Computed values

[r²SCAN+rVV10] F-terminated Si(110) (one F per surface Si atom), etch step (*Si)(*SiF)SiF2 + HF(g) → (*SiF)SiF3 + *SiH (HF breaking the Si-Si back bond; once the site has reacted with 1 F2), 1.25 nm² slab model: zero-point vibrational energy (ZPVE) correction to the barrier height from the adsorbed state = -0.02 eV, change in zero-point energy from the separated reactants to the transition state = 0.04 eV, ZPE correction to E_ads (before reaction) = 0.06 eV, zero-point term in the energy of reaction, referenced to the separated reactants = 0.03 eV